Simulation summary

We ran transition-state theory on r2SCAN+rVV10 on the reaction C7H18NO2Si* + H* → C3H9N + C4H10O2Si* at a full inhibitor layer of (3-aminopropyl)triethoxysilane (bound by APTES + H* → SiC7H18NO2* + C2H6O; 1.4 per nm²) on amorphous SiO2 surface with an OH density of 4.1 nm⁻² (1.45 nm² cell) (remark: this method missed its lab check on layers' densities and losses; a higher saddle may lie on the way; one patch of a glass that a learned potential made; the saddle covers only part of the step; the slab has a lower form) and found that its forward activation energy from the Arrhenius equation at 250 °C is 2.45 eV, its log10 of the forward-reaction A-factor (in 1/s) at 250 °C is 14.1, its log10 of the forward reaction rate constant in s⁻¹, T = 250 °C is -9.5 and its base-10 logarithm of the reverse rate coefficient in s⁻¹ at 250 °C is -4.9.

When the reaction C4H7O2* + H* → C3H8 + CO2* at a full inhibitor layer of butanoic acid (bound by nPrCOOH + NH2* → C4H7O2* + NH3; 4.3 per nm²) on a-Si3N4 with an areal density of 4.3 per nm² for NH2 and 4.3 per nm² for NH (1.16 nm² cell) is calculated with transition-state theory on r2SCAN+rVV10 (remark: this method missed its lab check on layers' densities and losses; its edge-sharing tetrahedra may be unusually reactive; one patch of a glass that a learned potential made; the slab has a lower form), the forward activation energy from the Arrhenius equation at 250 °C is 3.49 eV, the log10 of the forward-reaction A-factor (in 1/s) at 250 °C is 13.3, the log10 of the forward reaction rate constant in s⁻¹, T = 250 °C is -20.3 and the base-10 logarithm of the reverse rate coefficient in s⁻¹ at 250 °C is -19.4.

When the reaction C2H3O* → CH3* + CO* at a full inhibitor layer of acetic acid (bound by AcOH → C2H3O* + O* + ½ H2; 3.9 per nm²) on bare (110) face of molybdenum (1.54 nm² cell) is calculated with transition-state theory on optB88-vdW//r2SCAN+rVV10 (remark: r2SCAN+rVV10 missed its lab check on layers' densities and losses), the forward activation energy from the Arrhenius equation at 250 °C is 1.27 eV, the log10 of the forward reaction rate constant in s⁻¹, T = 250 °C is 0.5 and the log10(r_fwd / s⁻¹) per site at 250 °C, reverse reaction neglected is 0.5.

We ran transition-state theory on ωB97M-V//r2SCAN+rVV10 on the reaction C5H10F3OSi* + H* → C5H11F3OSi at a full inhibitor layer of (dimethylamino)dimethyl(3,3,3-trifluoropropyl)silane (bound by SiMe2(C2H4CF3)(NMe2) + H* → SiC5H10F3* + C2H7N; 1.8 per nm²) on amorphous Al2O3 surface with an OH density of 7.2 nm⁻² (1.11 nm² cell) (remark: r2SCAN+rVV10 missed its lab check on layers' densities and losses; one patch of a glass that a learned potential made; the slab has a lower form) and found that its forward activation energy from the Arrhenius equation at 250 °C is 1.32 eV, its log10 of the forward reaction rate constant in s⁻¹, T = 250 °C is -0.2, its base-10 logarithm of the reverse rate coefficient in s⁻¹ at 250 °C is 12.3, its −kB d ln k_des/d(1/T) of the gaseous product at 250 °C is 1.26 eV and its 250 °C desorption rate constant of the gaseous product, as log10(k/s⁻¹) is 7.5.

When the reaction C4H7O2* + H* → nPrCOOH at a full inhibitor layer of butanoic acid (bound by nPrCOOH + OH* → C4H7O2* + H2O; 5.0 per nm²) on amorphous HfO2 surface with an OH density of 6.7 nm⁻² (1.19 nm² cell) is calculated with transition-state theory on HSE06-D3(BJ)//r2SCAN+rVV10 (remark: r2SCAN+rVV10 missed its lab check on layers' densities and losses; one patch of a glass that a learned potential made), the forward activation energy from the Arrhenius equation at 250 °C is 1.49 eV, the log10 of the forward reaction rate constant in s⁻¹, T = 250 °C is -1.0, the base-10 logarithm of the reverse rate coefficient in s⁻¹ at 250 °C is 12.7, the −kB d ln k_des/d(1/T) of the gaseous product at 250 °C is 1.03 eV and the 250 °C desorption rate constant of the gaseous product, as log10(k/s⁻¹) is 8.6.

We ran transition-state theory on optB88-vdW//r2SCAN+rVV10 on the reaction C4H9S* → C4H8 + SH* at a full inhibitor layer of butanethiol (bound by BuSH → C4H9S* + ½ H2; 5.7 per nm²) on bare (0001) face of ruthenium (1.57 nm² cell) (remark: r2SCAN+rVV10 missed its lab check on layers' densities and losses; a lower path may exist; with estimated vibrations) and found that its forward activation energy from the Arrhenius equation at 250 °C is 1.52 eV and its log10 of the forward reaction rate constant in s⁻¹, T = 250 °C is -1.6.